The (0 1 0) face of Ga2ZnSr2 (C2/m, #12) (slab thickness = 9.4 Å) was studied in HSE12, where its calculated band-gap energy equals 0.00 eV.

Within EV93, the (1 0 0) face of CoRh4 (C2/m, #12) (slab thickness = 11.4 Å) is found to have a WF of 4.21 eV.